{"formula": "Zr2Sn2SSe7", "sg": "Cm", "xc": "PBE+D3(BJ)", "heat of formation [eV per atom]": -0.84}
{"formula": "AlGaBN3", "sg": "P3m1", "xc": "SevenNet-l3i5 (machine-learned potential)", "heat of formation [eV per atom]": -0.73}
{"formula": "TiSnS2Se2", "sg": "P3m1", "xc": "PBE", "remark": "doubtful: it includes the strain energy of another functional's geometry", "heat of formation [eV per atom]": -0.71}
{"formula": "Al2In", "sg": "P-3m1", "xc": "SCAN", "remark": "doubtful: it includes the strain energy of another functional's geometry", "heat of formation [eV per atom]": 0.13}